Computed values

monoclinic (P21/c) ZrO2 with N on 3.12% of the anion sites and F on 3.12% of the anion sites, fully relaxed Zr32O60N2F2 supercell
functional: r2SCAN+rVV10
effective coordination of Zr atoms: 6.7
mean bond distance of Zr to its bonded neighbours: 2.145 Å
effective coordination of O atoms: 3.4
mean bond distance of O to its bonded neighbours: 2.144 Å
effective coordination of N atoms: 3.9
mean bond distance of N to its bonded neighbours: 2.138 Å